Computed values

orthorhombic VBr2Cl (space group Fddd) was studied in DFT (r2SCAN), where its formation enthalpy equals -1.33 eV per atom.
Within DFT (r2SCAN), rhombohedral Fe2SrBaO6 (space group R-3m) is found to have a formation enthalpy of -2.26 eV per atom.
rhombohedral Zn11Ir6Ce2 (space group R-3m) was studied in DFT-PBE, where its formation enthalpy equals -0.36 eV per atom.
rhombohedral Y2SiS (space group R-3m) was studied in r2SCAN+rVV10, where its formation enthalpy equals -1.60 eV per atom.
Within r2SCAN+rVV10, rhombohedral FeK4O3 (space group R3) is found to have a formation enthalpy of -1.36 eV per atom.
monoclinic MoTaO4 (space group P2_1/c) was studied in r2SCAN+U, where its formation enthalpy equals -2.72 eV per atom.
Sc4PtGa12 (space group Im-3m) was studied in DFT (r2SCAN), where its formation enthalpy equals -0.58 eV per atom.
monoclinic Cr2BaTe4 (space group P2_1/m) was studied in DFT (r2SCAN), where its formation enthalpy equals -0.91 eV per atom.
Within r2SCAN+rVV10, hexagonal Sc2RbCsI6 (space group P6_3/mmc) is found to have a formation enthalpy of -1.46 eV per atom.
cubic Ca4LiB3N6 (space group Im-3m) was studied in r2SCAN+rVV10, where its formation enthalpy equals -1.39 eV per atom.
monoclinic FeLu2Na2O5 (space group C2/m) was studied in r2SCAN+U, where its formation enthalpy equals -2.77 eV per atom.
Within DFT (r2SCAN), monoclinic TcNa2O3 (space group C2/m) is found to have a formation enthalpy of -1.81 eV per atom.
hexagonal ZnIr2Co (space group P-6m2) was studied in DFT-PBEsol, where its formation enthalpy equals -0.06 eV per atom.
Within DFT-PBE, CsVP2S7 (space group C2) is found to have a formation enthalpy of -0.62 eV per atom.
Within DFT-PBE, monoclinic In4Eu (space group C2/m) is found to have a formation enthalpy of -0.30 eV per atom.
Pd3H2 (space group P-3m1) was studied in DFT-PBEsol, where its formation enthalpy equals -0.15 eV per atom.